DFT results

vdW-DF2 gives ZnEt2 adsorbed on bare RuO2(110) (coverage 0.85 per nm², intact) (remark: at best metastable, as a reacted form is lower in r2SCAN+rVV10) a shortest Zn(adsorbate)-Ru(surface) bond length of 2.92 angstrom.